We ran r2SCAN+D3(BJ) on a sheet of Sb2SSeTe (two layers, parallel, Te over Sb) (remark: doubtful) and found that its electron affinity is 5.49 eV.